r2SCAN+rVV10 run on hydroxylated α-Al2O3(0001) slab bearing 15.3 bridging OH per square nanometer of surface, band of the Ru-C stretch of CH bonded to two C and Ru (mixed with the skeletal bend at CH bonded to two C and Ru; the lower in wavenumber of 2 such; one mode per cell) at the reacting site after the step Ru(chd)(CO)3 → Ru(chd)(CO)2* + CO (chd = 1,3-cyclohexadiene), cell area 1.4 nm² (remark: not checked against measurements; the product may have lower forms) finished: IR intensity per cell from the dynamic dipole normal to the surface = 0.1 km/mol